Calculated properties

| formula | space group | case | theory | remark | result |
|---|---|---|---|---|---|
| diffusion of the pair of substitutional S and a vacancy on Ir sites along the Σ3 (111)[1-10] symmetric tilt grain boundary in CsCl-type IrAl | - | - | PBEsol | not checked against measurements; a path might leave an antisite behind; a lower path may exist | migration barrier (along [1-10]) 2.18 eV; migration barrier (along [11-2]) 2.18 eV; migration barrier in the easiest direction minus the bulk's -2.18 eV; migration barrier in the easiest direction minus the bulk's, plus the segregation energy -3.66 eV |
| reaction [Pt(OH)4(H2O)2] + C2H8N2 ⇌ [Pt(C2H8N2)(OH)4] + 2 H2O in aqueous solution | - | ligand, in any protonation state: ethylenediamine | r²SCAN-D4/SMD//B3LYP-D4 with 12 explicit outer waters | not checked against measurements, and ωB97M-V/SMD's mean absolute error on binding constants is 2.5 log units; a structure keeps a stray imaginary mode | log10 of the equilibrium constant at 25 °C 25.0 |
| amorphous In-Ga-Zn oxide (In:Ga:Zn = 1:4:1) | - | Zn atom (with a share of the trapped electrons; neighbours O at 1.98 and 2.07 Å; nearest metal Ga at 2.47 Å; 1.25 Å from the defect) at an O vacancy (charge 0; the missing O was bonded to 2 Ga and 1 Zn; nearest metals Zn at 1.3 Å, Ga at 1.5 Å, Ga at 2.9 Å, Ga at 3.2 Å and Ga at 3.3 Å) | r²SCAN | a learned potential made the glass | gain of s electrons in the atom's sphere (relative to the same atom without the defect) 0.13 |
| GaAs(110) with 1 ML OH atop surface Ga and 1 ML H atop surface As (one per site) | - | band of the torsion of OH bonded to Ga (one mode per cell) at the reacting site after the step O-H* + SiMe3(NMe2) → O-SiMe3* + HNMe2, cell area 1.4 nm² | r²SCAN+rVV10 | the product may have lower forms | harmonic wavenumber 390 cm-1; harmonic wavenumber with D in place of H 281 cm-1 |
| Ni (nickel) | #225 | open step along [11-2] on the (111) surface, vicinal model: unreconstructed (354), single-height steps, terrace width = 9.8 Å | RPBE on rescaled PBEsol geometries | the same calculation in r2SCAN+rVV10 missed its lab check | step formation energy per period 689 meV; step formation energy per length 158.2 meV/Å |
| hydroxylated α-Al2O3(0001), with 15.3 bridging OH per nm² | - | reaction O-H* + Si3H8 → O-SiH2(SiH3)* + SiH4 (first ligand exchange), 1.37 nm² supercell | transition-state theory on HSE06-D3(BJ)//r²SCAN+rVV10 | r2SCAN+rVV10 missed its lab check on barriers; this method's largest rise lies between other states | log10 of the rate constant of crossing the barrier in s⁻¹ (from the adsorbed state, 300 °C) -0.1; log10 of the rate constant of crossing the barrier in s⁻¹ (from the adsorbed state, 400 °C) 1.7 |
| anatase TiO2 | I41/amd | N on O's site, net spin 1 μB at charge +2 and 0 μB at charge +1, in a metastable form at charge +2 | HISS | one charge is never the lowest (negative U); the host also self-traps holes; such barriers missed their lab check, and real ones can be far lower | classical capture barrier from the configuration-coordinate curves (hole capture at charge +1) 0.48 eV; Marcus capture barrier (hole capture at charge +1) 0.46 eV |
| single Y atom adsorbed on clean AlN(10-10) | - | - | PBEsol | the same calculation in r2SCAN+rVV10 missed its lab check on barriers | hopping diffusion barrier in the easiest direction 0.829 eV; hopping diffusion barrier in the second easiest direction 2.791 eV |
| clean InP(110) slab | - | O atom (in CH3O; bonded to C, and to In of the surface) of the adsorbed product of the step MeOH → OMe* + H* (MeOH dissociates at a bond to H), surface coverage 0.68 nm⁻² | HSE06 ΔSCF on r²SCAN+rVV10 geometries | not checked against measurements; the product may have lower forms | core-level O 1s binding-energy shift (relative to O bonded to H and C in gaseous MeOH) -4.65 eV |
| zinc-blende GaP | F-43m | Si on Ga's site next to interstitial H, charge +1, spin 1/2, about C3v symmetry, nucleus: P with 4 Ga at 2.34 to 2.36 Å, 3.56 Å from the atom with the most spin, mean of 3 alike | PBEsol on HSE06 geometries | this charge is never the stable one | net spin on the atom (in its Voronoi cell) 0.016 electrons |
| MgO (magnesium oxide) | #225 | lithium–sodium complex (Li_Mg–Na_Mg), charge -1, spin 1/2, about Cs symmetry, nucleus: Li with 5 O at 1.98 to 2.20 Å, part of the defect, 2.42 Å from the atom with the most spin | r²SCAN on HSE06 geometries | HSE06, which gave the structure, may spread the hole too far | isotropic ⁷Li hyperfine coupling a -3.24 MHz; axial ⁷Li hyperfine coupling b (A∥ = a + 2b) 1.15 MHz; quadrupole coupling eQVzz/h of ⁷Li -0.02 MHz; net spin on the atom (in its Voronoi cell) -0.001 electrons |
| (101) surface of α-cristobalite SiO2 with 4.9 Q³ silanols/nm² | - | band of the Hf-O stretch of OH bonded to Hf and Ti (mixed with the Hf-O stretch of O bonded to Hf and Ti; skeletal bend at Ti bonded to three Cl and two O; one mode per cell) at the reacting site after the step Hf-O-H* + TiCl4 → Hf-O-TiCl3* + HCl (earlier: HfCl4 binds at O-H and loses Cl as HCl, then H2O replaces the grafted group's Cl with OH, releasing HCl (three times)), cell area 1.6 nm² | r²SCAN+rVV10 | the product may have lower forms | mean length of the stretching bonds 2.038 Å; Cartesian force constant between the bond's two atoms (along the bond) 12.7 eV/Å²; share of the named motion in the band 32 % |